[r²SCAN on r²SCAN+rVV10 geometries] unsupported (001) nanosheet comprising 6 cationic layers of orthorhombic Pca21-ZrO2, polar axis c, 1×2 cell, with 2 × (OH⁻ added on the positive face and H⁺ added on the negative face), doped with 1 La for Zr and 1 interstitial H per 53 Å² cell, dopants in the middle layers (remark: not checked against measurements; includes a rearrangement of a face; sensitive to the arrangement of H; its sign can depend on which middle layer the dopants took): doping-induced shift of the vacuum level at the positive polar face relative to that at the negative polar face = -1.05 eV
[r²SCAN on r²SCAN+rVV10 geometries] a free-standing (001) film of 6 cation layers cut from polar orthorhombic (Pca21) ZrO2, polar axis c, 1×2 cell, with 2 × (OH⁻ added on the positive face and H⁺ added on the negative face), doped with 2 Dy for Zr and 1 O vacancy per 53 Å² cell, dopants in the middle layers (remark: not checked against measurements; the doped film is only metastable; includes a rearrangement of a face; sensitive to the arrangement of H; its sign can depend on which middle layer the dopants took): doping-induced shift of the vacuum level at the positive polar face relative to that at the negative polar face = -1.40 eV
[r²SCAN on r²SCAN+rVV10 geometries] a free-standing (0001) film of 7 cation layers cut from wurtzite (P63mc) ZnO, 2×2 cell, with 2 × (OH⁻ added on the positive face and H⁺ added on the negative face), doped with 1 Be for Zn per 36 Å² cell, dopants in the outermost cation layer at the polarization's positive face (remark: not checked against measurements; sensitive to the arrangement of H): doping-induced shift of the vacuum level at the positive polar face relative to that at the negative polar face = 0.99 eV
[r²SCAN+rVV10] a free-standing (001) film of 6 cation layers cut from polar orthorhombic (Pca21) ZrO2, polar axis c, 1×2 cell, with 2 × (OH⁻ added on the positive face and H⁺ added on the negative face), doped with 1 Ce for Zr per 53 Å² cell, dopants in the middle layers (remark: not checked against measurements; sensitive to the arrangement of H; its sign can depend on which middle layer the dopants took): doping-induced shift of the vacuum level at the positive polar face relative to that at the negative polar face = 0.22 eV
[r²SCAN on r²SCAN+rVV10 geometries] unsupported (111) nanosheet comprising 6 cationic layers of orthorhombic Pca21-HfO2, polar axis c, with 1 × (OH⁻ added on the positive face and H⁺ added on the negative face), doped with 1 Ti for Hf per 45 Å² cell, dopants in the middle layers (remark: not checked against measurements; sensitive to the arrangement of H; its sign can depend on which middle layer the dopants took): doping-induced shift of the vacuum level at the positive polar face relative to that at the negative polar face = -0.06 eV
[r²SCAN on r²SCAN+rVV10 geometries] a free-standing (001) film of 6 cation layers cut from polar orthorhombic (Pca21) Hf0.5Zr0.5O2, polar axis c, Hf and Zr in alternate planes, 1×2 cell, with 2 × (OH⁻ added on the positive face and H⁺ added on the negative face), doped with 1 Be for Hf and 1 O vacancy per 53 Å² cell, dopants in the middle layers (remark: not checked against measurements; the doped film is only metastable; includes a rearrangement of a face; sensitive to the arrangement of H; its sign can depend on which middle layer the dopants took): doping-induced shift of the vacuum level at the positive polar face relative to that at the negative polar face = 0.76 eV
[r²SCAN on r²SCAN+rVV10 geometries] unsupported (001) nanosheet comprising 6 cationic layers of orthorhombic Pca21-ZrO2, polarization along c, 1×2 surface cell, positive and negative polar surfaces bearing 2 OH⁻ and 2 H⁺ respectively, Ca-doped (1 on Zr sites, with 1 O vacancy, per 53 Å² cell), dopants in the surface cation layer on the positive side (remark: not checked against measurements; the doped film is only metastable; sensitive to the arrangement of H): doping-induced shift of the vacuum level at the positive polar face relative to that at the negative polar face = 0.85 eV
[LDA on r²SCAN+rVV10 geometries] freestanding (101)-oriented tetragonal ZrO2 (P42/nmc) thin film with a thickness of 6 cation layers, indexed on a 3.6 × 3.6 × 5.2 Å cell, with 2 H2O taken up on each face, doped with 1 Ti for Zr per 45 Å² cell, dopants in the second cation layer (remark: not checked against measurements; sensitive to the arrangement of H): vacuum-level offset of the doped film minus that of the undoped film (dopant-side face relative to the opposite face) = 0.19 eV
[PBEsol on r²SCAN+rVV10 geometries] freestanding (101)-oriented tetragonal HfO2 (P42/nmc) thin film with a thickness of 6 cation layers, indexed on a 3.6 × 3.6 × 5.2 Å cell, with 2 H2O taken up on each face, doped with 1 La for Hf and 1 interstitial H per 45 Å² cell, dopants in the middle layers (remark: not checked against measurements; sensitive to the arrangement of H; its sign can depend on which middle layer the dopants took): vacuum-level step of the doped film minus that of the undoped film (each as the originally higher-level face minus the other) = 0.71 eV
[r²SCAN+rVV10] a free-standing (111) film of 6 cation layers cut from polar orthorhombic (Pca21) Hf0.5Zr0.5O2, polar axis c, Hf and Zr in alternate planes, with 1 × (OH⁻ added on the positive face and H⁺ added on the negative face), doped with 1 Ti for Hf per 45 Å² cell, dopants in the outermost cation layer at the polarization's positive face (remark: not checked against measurements; sensitive to the arrangement of H): doping-induced shift of the vacuum level at the positive polar face relative to that at the negative polar face = 0.09 eV
[PBEsol on r²SCAN+rVV10 geometries] unsupported (111) nanosheet comprising 6 cationic layers of orthorhombic Pca21-ZrO2, polarization axis c, 1×2 in-plane supercell with 2 OH⁻ bound to the positively poled face and 2 H⁺ to the negatively poled face, 1 Si replacing Zr per 92 Å² in the latter's outermost cation layer (remark: not checked against measurements; sensitive to the arrangement of H): doping-induced shift of the vacuum level at the positive polar face relative to that at the negative polar face = -0.26 eV
[r²SCAN on r²SCAN+rVV10 geometries] unsupported (001) nanosheet comprising 6 cationic layers of orthorhombic Pca21-HfO2, polar axis c, 1×2 cell, 2 OH⁻ on the positive face and 2 H⁺ on the negative face, co-doped with 1 Al for Hf and 1 F for O per 52 Å² cell, dopants in the middle layers (remark: not checked against measurements; includes a rearrangement of a face; sensitive to the arrangement of H; its sign can depend on which middle layer the dopants took): doping-induced shift of the vacuum level at the positive polar face relative to that at the negative polar face = -1.65 eV
[PBEsol on r²SCAN+rVV10 geometries] unsupported (111) nanosheet comprising 6 cationic layers of orthorhombic Pca21-Hf0.5Zr0.5O2, polarization parallel to c, Hf and Zr on alternate planes, 1×2 cell, 2 × (OH⁻ added at the polarization's positive face, H⁺ added at its negative face), 2 La substituting Hf and 1 O vacancy per 91 Å² cell, dopants in the outermost cation layer at the polarization's positive face (remark: not checked against measurements; includes a lasting rearrangement of the host; sensitive to the arrangement of H): doping-induced shift of the vacuum level at the positive polar face relative to that at the negative polar face = -0.43 eV
[r²SCAN on r²SCAN+rVV10 geometries] a free-standing (0001) film of 7 cation layers cut from wurtzite (P63mc) AlN, 2×2 cell, with 3 × (OH⁻ added on the positive face and H⁺ added on the negative face), doped with 1 In for Al per 33 Å² cell, dopants in the outermost cation layer at the polarization's positive face (remark: not checked against measurements; sensitive to the arrangement of H): doping-induced shift of the vacuum level at the positive polar face relative to that at the negative polar face = 0.06 eV
[r²SCAN+rVV10] free-standing (-111) slab of monoclinic (P21/c) HfO2 with 6 cation layers, with 2 H2O taken up on each face, doped with 1 Si for Hf per 44 Å² cell, dopants in the second cation layer (remark: not checked against measurements; sensitive to the arrangement of H): vacuum-level offset of the doped film minus that of the undoped film (dopant-side face relative to the opposite face) = -0.69 eV
[LDA on r²SCAN+rVV10 geometries] a free-standing (0001) film of 7 cation layers cut from wurtzite (P63mc) AlN, 2×2 cell, with 3 × (OH⁻ added on the positive face and H⁺ added on the negative face), doped with 1 Lu for Al per 33 Å² cell, dopants in the middle layers (remark: not checked against measurements; sensitive to the arrangement of H; its sign can depend on which middle layer the dopants took): doping-induced shift of the vacuum level at the positive polar face relative to that at the negative polar face = -0.13 eV
[PBEsol on r²SCAN+rVV10 geometries] unsupported (111) nanosheet comprising 6 cationic layers of orthorhombic Pca21-Hf0.5Zr0.5O2, polar axis c, Hf and Zr in alternate planes, with 1 × (OH⁻ added on the positive face and H⁺ added on the negative face), doped with 2 Y for Hf and 1 O vacancy per 45 Å² cell, dopants in the outermost cation layer at the polarization's negative face (remark: not checked against measurements; includes a lasting rearrangement of the host; sensitive to the arrangement of H): doping-induced shift of the vacuum level at the positive polar face relative to that at the negative polar face = 0.86 eV
[LDA on r²SCAN+rVV10 geometries] unsupported (100) nanosheet comprising 6 cationic layers of orthorhombic Pca21-Hf0.5Zr0.5O2, polar axis c, Hf and Zr in alternate planes, 1×2 cell, bare, doped with 1 Ta for Hf and 1 N for O per 51 Å² cell, dopants in the middle layers (remark: not checked against measurements; the doped film is only metastable; its sign can depend on which middle layer the dopants took): vacuum-level step of the doped film minus that of the undoped film (each as the originally higher-level face minus the other) = -0.10 eV
[r²SCAN+rVV10] unsupported (001) nanosheet comprising 6 cationic layers of orthorhombic Pca21-ZrO2, polar c axis, 1×2 cell, 2 OH⁻ on the P+ face, 2 H⁺ on the P− face and 1 Sn_Zr per 53 Å², Sn in the P+ surface cation layer (remark: not checked against measurements; sensitive to the arrangement of H): doping-induced shift of the vacuum level at the positive polar face relative to that at the negative polar face = 0.01 eV